Computed values

Q: What does PBE0-D3(BJ)/SMD//B3LYP-D4 give for Si–Ge bond cleavage in SiH(GeH3)(SiH3)-GeH3 (a cluster model of SiGe) by F⁻ in aqueous solution (associative pathway, 3 additional explicit waters, etchant concentration 1 mol/L) (remark: this method missed its lab check)?
A: The Gibbs energy of the reactant complex relative to the separated reactants (25 °C) is 35.4 kJ/mol, the Gibbs energy of the first transition state relative to the separated reactants (Si-F forms, 25 °C) is 63.6 kJ/mol, the Gibbs energy of the first intermediate relative to the separated reactants (adduct, 25 °C) is 57.5 kJ/mol, the Gibbs energy of the second intermediate relative to the separated reactants (with the bond broken and a new group on the center, 25 °C) is 82.9 kJ/mol, the Gibbs energy of the third transition state relative to the separated reactants (Si-O forms and H transfer, 25 °C) is 104.7 kJ/mol and the Gibbs energy of the product complex relative to the separated reactants (25 °C) is 15.4 kJ/mol.

Task: estimate the ωB97X-D3(BJ) result for the reactant complex of the gas-phase protolysis Ru(dmpd)2 + HCOOH → Ru(HCOO)(dmpd) + Hdmpd (singlet; Hdmpd: 2,4-dimethyl-1,3-pentadiene, dmpd: 2,4-dimethylpentadienyl).
Answer: H-C distance (bond that the reaction forms) 2.28 Å and H-C Mayer bond order (bond that the reaction forms) 0.05

Task: estimate the rev-vdW-DF2 result for gaseous Sn2(NEt2)2(Me)4Cl2 (from the crystal with space group C2/c, 4 formula units per primitive cell).
Answer: dipole moment 2.30 D, mean Sn-Cl bond length 2.505 Å, mean Sn-C bond length 2.159 Å and mean Sn-N bond length 2.331 Å

Q: What does r2SCAN+rVV10//rev-vdW-DF2 give for the Al-terminated γ-TiAl(110) surface with adsorbed Al(N(CH3)2)2I (remark: the same calculation in rev-vdW-DF2 missed its lab check; the slab's lower magnetic state isn't used)?
A: The adsorption energy (negative if bound) is -3.10 eV and the formation energy (against Al(s), CH4(g), NH3(g), HI(g) and H2(g)) is -0.36 eV.

Q: What does r2SCAN give for the 20 O atoms (those within 4 Å of the defect) at an O vacancy holding one H (charge -1; as H on metal; the missing O was bonded to 1 In, 1 Ga and 2 Zn; nearest metals In at 1.4 Å, In at 2.1 Å, In at 2.1 Å, Zn at 3.0 Å and Ga at 3.4 Å) in amorphous 4:2:3 indium-gallium-zinc oxide (remark: not checked against measurements; a learned potential made the glass; metals trap two of the electrons, and in HSE06 such forms are almost never as stable as charge +1; without the cell's charged background, about 0.2 eV higher per unit of positive charge)?
A: The mean initial-state O 1s binding-energy shift (relative to the same atoms without the defect) is -0.15 eV.

Task: estimate the HISS result for interstitial H in amorphous In-Ga-Zn oxide (In:Ga:Zn = 3:1:2) (mean over samples) (remark: a learned potential made the glass; the activation energy is too high, to judge by measurements).
Answer: long-range migration barrier from the deepest site (charge +1) 1.34 eV

Q: What does B2GP-PLYP-D3(BJ)//ωB97X-D3(BJ) give for the gas-phase dissociative electron attachment e⁻ + F3NO → NF3⁻ (much stretched) + O (remark: not checked against measurements)?
A: The thermochemical threshold energy at 0 K is 1.46 eV.

Q: What does ωB97M-V/SMD//B3LYP-D4 give for the aqueous cleavage of the Si-O bond of Si(OPO(OH)2)(OSiH3)2-OSiH3 (a cluster model of SiO2) by water (helped by H3PO4) (associative pathway, 3 additional explicit waters, etchant concentration 1 mol/L) (remark: this method missed its lab check; in ωB97M-V/SMD it lies below a neighboring minimum, so is no barrier from that side)?
A: The Gibbs energy of the third transition state relative to the separated reactants (Si-O breaks, 25 °C) is 33.0 kJ/mol.

Task: estimate the r2SCAN result for an O atom (of a hydroxyl; neighbours Zn at 2.23 Å (which has 4 O), Zn at 2.28 Å (5 O), In at 2.35 Å (6 O), In at 2.44 Å (6 O); H at 0.974 Å; 0.97 Å from the defect) at interstitial H (charge -1; as a hydroxyl; nearest metals Zn at 2.5 Å, Zn at 2.6 Å, In at 2.7 Å, In at 2.9 Å and Zn at 2.9 Å) in amorphous In-Ga-Zn oxide (In:Ga:Zn = 2:1:3) (remark: not checked against measurements; a learned potential made the glass; it may ionize in a larger cell; metals trap two of the electrons, and in HSE06 such forms are almost never as stable as charge +1; without the cell's charged background, about 0.2 eV higher per unit of positive charge; with the core hole its sign may differ).
Answer: initial-state O 1s binding-energy shift (relative to its element's mean in the defect-free film) 1.09 eV and initial-state O 1s binding-energy shift (relative to the same atom without the defect) 0.51 eV

Q: What does transition-state theory on ωB97M(2)//PBE0-D3(BJ) give for the gas-phase reaction Ge(iPr)4 → GeH(iPr)3 + propene (remark: not checked against measurements)?
A: The log10 of the high-pressure rate constant in s⁻¹ (200 °C) is -28.7, the log10 of the high-pressure rate constant in s⁻¹ (300 °C) is -21.2 and the log10 of the high-pressure rate constant in s⁻¹ (400 °C) is -15.9.

Q: What does r2SCAN-D4//PBE0-D3(BJ) give for the gas-phase reaction InMe2(NEtMe) → InMe2(NHMe) + C2H4 (remark: not checked against measurements)?
A: The activation enthalpy at 298 K (one step) is 247.3 kJ/mol.

Task: estimate the LDA result for a bilayer of WSSe (Se-W-S from the bottom) on MoSSe (S-Mo-Se from the bottom) in AbA CbC stacking (atomic planes listed from the bottom, A/B/C for anions, layers strained to share one in-plane unit cell) (remark: not checked against measurements).
Answer: valence band maximum relative to the vacuum above -6.011 eV and conduction band minimum relative to the vacuum above -4.591 eV